DFT results

## SrAgCuSi2 (space group F222, no. 22)
PBEsol results
a-axis lattice constant: 5.995 Å
lattice parameter b: 6.011 Å
c lattice constant: 10.12 Å
calculated density: 5.743 g/cm³
mean nearest-neighbour distance: 2.601 Å
average nearest-neighbor distance around Ag (CN = 4): 2.510 Å

## Pb3ZnS2Se2 (space group R3m, no. 160)
PBEsol results
wavenumber of the lowest-lying optical phonon at the Brillouin zone centre (negative if imaginary): 24.65 cm-1

## VP4 (space group C2/m)
vdW-DF3-opt1 results
volume per atom: 15.5 Å³/atom

## BeMg3SeTe3 (space group Cm, no. 8)
r2SCAN results
heat of formation: -0.95 eV atom⁻¹